DFT results

Bi2MgSe4 [R-3m] / r2SCAN+rVV10 / exfoliation energy: 18.2 meV/Å² / exfoliation energy: 37 meV/atom / layer ionisation energy: 5.96 eV
monoclinic YScC [C2/m] / r2SCAN+rVV10 / exfoliation energy: 125.7 meV/Å² / exfoliation energy: 437 meV/atom / layer states at Fermi level: 0.63 per eV per atom / layer work function: 4.03 eV / layer net moment: 0.11 μB per formula unit
trigonal silicon(IV) sulfide [P-3m1] / r2SCAN+rVV10 / exfoliation energy: 17.1 meV/Å² / exfoliation energy: 53 meV/atom / layer ionisation energy: 6.77 eV / layer electron affinity: 5.00 eV
PtTeSe [P21/m] / r2SCAN+rVV10 / exfoliation energy: 22.5 meV/Å² / exfoliation energy: 98 meV/atom / exfoliation energy from a better stacking: 23.5 meV/Å²
monoclinic AgS4 [C2/m] / r2SCAN+rVV10 / exfoliation energy: 18.4 meV/Å² / exfoliation energy: 114 meV/atom / layer states at Fermi level: 0.18 per eV per atom / layer work function: 4.93 eV / layer thickness between outermost nuclei: 1.60 Å
monoclinic ZnVCl4 [P2/m] / r2SCAN+U+rVV10 / exfoliation energy: 13.3 meV/Å² / exfoliation energy: 49 meV/atom / layer ionisation energy: 6.17 eV / layer electron affinity: 2.95 eV
rhombohedral platinic oxide [R-3m] / r2SCAN+rVV10 / exfoliation energy: 27.1 meV/Å² / exfoliation energy: 76 meV/atom / exfoliation energy from a better stacking: 30.1 meV/Å²
hexagonal hafnium(IV) sulfide [P6_3/mmc] / r2SCAN+rVV10 / exfoliation energy: 11.2 meV/Å² / exfoliation energy: 43 meV/atom / exfoliation energy from a better stacking: 16.9 meV/Å²
Nb5Se2 [I4/mmm] / r2SCAN+rVV10 / exfoliation energy: 33.9 meV/Å² / exfoliation energy: 55 meV/atom / layer states at Fermi level: 0.69 per eV per atom / layer work function: 4.13 eV / layer thickness between outermost nuclei: 8.96 Å
As3SeI7 [Cm] / r2SCAN+rVV10 / exfoliation energy: 15.2 meV/Å² / exfoliation energy: 79 meV/atom / layer step in vacuum level: 0.08 eV
trigonal chromium selenide bromide [P3m1] / r2SCAN+rVV10 / exfoliation energy: 17.1 meV/Å² / exfoliation energy: 64 meV/atom / layer step in vacuum level: 0.79 eV / layer net moment: 3 μB per formula unit
MnSnSe4 [C2/m] / r2SCAN+rVV10 / exfoliation energy: 18.5 meV/Å² / exfoliation energy: 74 meV/atom / exfoliation energy from a better stacking: 20.5 meV/Å² / layer states at Fermi level: 0.08 per eV per atom / layer band overlap: 0.09 eV
Ti3Te2 [I4/mmm] / r2SCAN+rVV10 / exfoliation energy: 26.8 meV/Å² / exfoliation energy: 66 meV/atom / layer states at Fermi level: 0.60 per eV per atom / layer work function: 4.13 eV / layer thickness between outermost nuclei: 5.66 Å
monoclinic Mg3Si4O10(O2) [Cc] / r2SCAN+rVV10 / exfoliation energy: 9.1 meV/Å² / exfoliation energy: 12 meV/atom / exfoliation energy without relaxing the layer: 14.3 meV/Å² / layer ionisation energy: 7.84 eV / layer electron affinity: 3.91 eV
orthorhombic ZrSiTe4 [Cmc2_1] / r2SCAN+rVV10 / exfoliation energy: 23.0 meV/Å² / exfoliation energy: 84 meV/atom / layer ionisation energy: 4.95 eV / layer electron affinity: 3.98 eV
orthorhombic OsOCl2 [Immm] / r2SCAN+rVV10 / exfoliation energy: 18.4 meV/Å² / exfoliation energy: 61 meV/atom / layer ionisation energy: 5.51 eV / layer electron affinity: 4.78 eV